DFT results

Formula  System  Functional  Remark  Arrhenius activation energy of molecular desorption (250 °C) [eV]  Log10 of the rate constant of molecular desorption in s⁻¹ (150 °C)  Log10 of the rate constant of molecular desorption in s⁻¹ (250 °C)  Log10 of the rate constant of molecular desorption in s⁻¹ (350 °C)  Log10 of the rate constant of molecular desorption in s⁻¹ (450 °C)
amorphous Ta2O5 with 4.7 OH per nm²  3-hexyne adsorbed, 1.27 nm² cell  transition-state theory on HSE06-D3(BJ)//r²SCAN+rVV10  not checked against measurements; one patch of a glass that a learned potential made; the slab has a lower form  1.01  5.0  7.3  8.9  10.0